Calculated properties

SnSi2CGe2 (Cm, monoclinic) | PET-OMat-S (machine-learned potential) | formation energy per atom: 0.34 eV per atom
GaAlInSc2N5 (C2/m, monoclinic) | DFT-PBEsol | formation energy per atom: -1.06 eV per atom
Al2Ga2GeO8 (C2/m, monoclinic) | DFT-PBEsol | formation energy per atom: -2.39 eV per atom
MoSSe (Cm) | PBE+D3(BJ) | formation energy per atom: -0.85 eV per atom